First-principles data

With r²SCAN, we obtain for LiNbO<sub>3</sub> (space group R3c) (structure type LiNbO<sub>3</sub>, equal biaxial tensile strain parallel to (11-20), stress-free along the normal) (remark: past the first instability in r2SCAN) an interatomic distance of the most elongated Li-O neighbor pair at 8% applied biaxial strain of 2.581 Å, an interatomic distance of the most elongated Li-O neighbor pair at 10% applied biaxial strain of 2.815 Å, an interatomic distance of the most elongated Li-O neighbor pair at 12% applied biaxial strain of 3.000 Å, an interatomic distance of the most elongated Li-O neighbor pair at 13.3% applied biaxial strain of 3.101 Å, an interatomic distance of the most elongated Li-O neighbor pair at 14% applied biaxial strain of 3.170 Å and an interatomic distance of the most elongated Li-O neighbor pair at 15% applied biaxial strain of 3.272 Å.
With r²SCAN, we obtain for LiTaO<sub>3</sub> (space group R3c) (structure type LiNbO<sub>3</sub>, equal biaxial tensile strain parallel to (0001), stress-free along the normal) (remark: the structure may change to another form before the highest stress; past the first instability in r2SCAN) an interatomic distance of the most elongated Li-O neighbor pair at 23% applied biaxial strain of 3.204 Å, an interatomic distance of the most elongated Li-O neighbor pair at 23.5% applied biaxial strain of 3.208 Å and an interatomic distance of the most elongated Li-O neighbor pair at 24% applied biaxial strain of 3.196 Å.